Within r²SCAN on HSE06 geometries, a Mn-on-La substitution in A-type lanthanum oxide (q = 0, S = 2, approximate C1 symmetry) is found to have a net spin on all the La atoms of 0.03 electrons, a net spin on all the Mn atoms of 3.75 electrons and a net spin on all the O atoms of 0.22 electrons.